Crystal	Case	Method	Remark	Result
low-density amorphous structure of InGaZnO₄ at 4.75 grams per cubic centimetre	O atom (bonded to 1 In and 2 Ga; 2.98 Å from the defect) at an O vacancy holding two H (charge 0; as two H on metals; the missing O was bonded to 1 In, 1 Ga and 1 Zn; nearest metals Ga at 2.0 Å, Zn at 2.2 Å, In at 2.2 Å, Ga at 3.0 Å and Zn at 3.7 Å)	LAK on r2SCAN geometries	such values missed their lab check; a learned potential made the glass	¹⁷O quadrupole coupling constant (C_Q) 4.60 MHz
amorphous In-Ga-Zn oxide (In:Ga:Zn = 2:1:3)	O atom (bonded to 2 In and 1 Ga; 3.90 Å from the defect) at interstitial H (charge -1; as a hydroxyl; nearest metals Zn at 2.3 Å, Zn at 2.4 Å, Zn at 2.5 Å, In at 2.5 Å and Zn at 2.7 Å)	r2SCAN meta-GGA	such values missed their lab check; a learned potential made the glass; it may ionize in a larger cell; metals trap two of the electrons, and in HSE06 such forms are almost never as stable as charge +1; includes a lasting rearrangement of the glass	¹⁷O quadrupole coupling constant (C_Q) 5.10 MHz; asymmetry parameter η of the electric field gradient tensor 0.44
amorphous In-Zn oxide (In:Zn = 1:1)	O atom (bonded to 4 In; 3.37 Å from the defect) at interstitial H (charge -1; as H on metal; nearest metals Zn at 1.7 Å, Zn at 1.8 Å, In at 2.2 Å, Zn at 3.3 Å and Zn at 3.3 Å)	HSE06 on r2SCAN geometries	such values missed their lab check; a learned potential made the glass; usually not the lowest form at this charge; includes a lasting rearrangement of the glass	¹⁷O quadrupole coupling constant (C_Q) 1.52 MHz
amorphous InGaZnO_x (In/Ga/Zn molar ratio 1/3/2)	O atom (bonded to 1 Ga and 3 Zn at 1.84 to 2.10 Å), defect-free, quenched sample 4	LAK on r2SCAN geometries	such values missed their lab check; a learned potential made the glass	¹⁷O quadrupole coupling constant (C_Q) -1.61 MHz
amorphous In-Ga-Zn oxide (In:Ga:Zn = 2:2:1)	O atom (bonded to 2 Ga and 1 Zn; 2.91 Å from the defect) at interstitial H (charge +1; as a hydroxyl; nearest metals Zn at 2.3 Å, Zn at 2.5 Å, In at 2.7 Å, Ga at 2.9 Å and Ga at 3.0 Å)	LAK on r2SCAN geometries	such values missed their lab check; a learned potential made the glass; includes a lasting rearrangement of the glass	¹⁷O quadrupole coupling constant (C_Q) 5.42 MHz
amorphous In-Zn mixed oxide with a molar In-to-Zn ratio of 1:3	O atom (bonded to 2 In and 2 Zn; 3.16 Å from the defect) at an O vacancy holding one H (charge +1; as H on metal; the missing O was bonded to 1 In and 3 Zn; nearest metals Zn at 1.9 Å, Zn at 1.9 Å, Zn at 2.5 Å, In at 2.7 Å and In at 3.3 Å)	HSE06 on r2SCAN geometries	such values missed their lab check; a learned potential made the glass; the structure isn't a minimum in HSE06; the sign means little, as η is near 1	¹⁷O quadrupole coupling constant (C_Q) -1.84 MHz
amorphous In-Ga-Zn oxide (In:Ga:Zn = 4:1:1)	O atom (bonded to 4 In; 3.34 Å from the defect) at interstitial H (charge -1; as H on metal; nearest metals In at 1.7 Å, In at 2.1 Å, In at 3.1 Å, Ga at 3.2 Å and Ga at 3.4 Å)	r2SCAN meta-GGA	such values missed their lab check; a learned potential made the glass; usually not the lowest form at this charge	¹⁷O quadrupole coupling constant (C_Q) 1.45 MHz; asymmetry parameter η of the electric field gradient tensor 0.67
amorphous InGaZnO_x (In/Ga/Zn molar ratio 2/1/1)	O atom (bonded to 1 In and 2 Ga at 1.85 to 2.24 Å), defect-free, quenched sample 2	r2SCAN meta-GGA	such values missed their lab check; a learned potential made the glass	¹⁷O quadrupole coupling constant (C_Q) 4.56 MHz; asymmetry parameter η of the electric field gradient tensor 0.63
amorphous In-Ga-Zn oxide (In:Ga:Zn = 4:2:3)	O atom (bonded to 2 In and 1 Zn at 1.87 to 2.08 Å), defect-free, quenched sample 2	r2SCAN with semicore states	such values missed their lab check; a learned potential made the glass	¹⁷O quadrupole coupling constant (C_Q) 4.74 MHz
amorphous In-Ga-Zn oxide (In:Ga:Zn = 1:1:4)	O atom (bonded to 2 In and 2 Zn; to 2 In and 1 Zn without the defect; 2.41 Å from the defect) at interstitial H (charge -1; as a hydroxyl; nearest metals Zn at 2.5 Å, In at 2.5 Å, Zn at 2.6 Å, Zn at 2.6 Å and In at 2.7 Å)	r2SCAN meta-GGA	such values missed their lab check; a learned potential made the glass; it may ionize in a larger cell; metals trap two of the electrons, and in HSE06 such forms are almost never as stable as charge +1; includes a lasting rearrangement of the glass; the sign means little, as η is near 1	¹⁷O quadrupole coupling constant (C_Q) 1.72 MHz; asymmetry parameter η of the electric field gradient tensor 0.99
amorphous In-Ga-Zn oxide (In:Ga:Zn = 10:1:1)	O atom (bonded to 3 In and 1 Zn; 2.77 Å from the defect) at an O vacancy holding two H (charge 0; as two H on metals; the missing O was bonded to 3 In and 1 Zn; nearest metals In at 2.1 Å, In at 2.2 Å, Zn at 2.3 Å, In at 3.1 Å and In at 3.2 Å)	LAK on r2SCAN geometries	such values missed their lab check; a learned potential made the glass	¹⁷O quadrupole coupling constant (C_Q) 3.62 MHz
amorphous InGaZnO_x (In/Ga/Zn molar ratio 1/1/2)	O atom (bonded to 2 Ga and 1 Zn; 2.66 Å from the defect) at an O vacancy (charge 0; the missing O was bonded to 1 Ga and 3 Zn; nearest metals Ga at 1.4 Å, Zn at 1.7 Å, Zn at 2.0 Å, Zn at 2.2 Å and In at 2.9 Å)	r2SCAN meta-GGA	such values missed their lab check; a learned potential made the glass	¹⁷O quadrupole coupling constant (C_Q) 5.59 MHz; asymmetry parameter η of the electric field gradient tensor 0.40